Calculated properties

Task: estimate the HSE06 result for an indium–vacancy defect pair (InZn–VSe) in zincblende zinc(II) selenide in F-43m (most stable geometry for each charge state) (remark: it may have changed its form; not checked against measurements).
Answer: E<sub>f</sub>(ε) − E<sub>f</sub>(0) for charge state q = +1 with E<sub>F</sub> at the VBM, biaxial strain ε = -2% in the (001) plane, most favorable orientation 37 meV and ΔE<sub>form</sub> (-1% strain, uniaxial stress ∥ [110], q = +1, E<sub>F</sub> at VBM, most stable orientation) 39 meV

Q: What does HSE06 give for Zn on Ga's site next to interstitial H in zinc-blende GaAs in F-43m (in its lowest form at each charge) (remark: it may have changed its form)?
A: The formation energy shift for q = 0 under -2% in-plane biaxial strain on (001), energetically preferred orientation is 89 meV.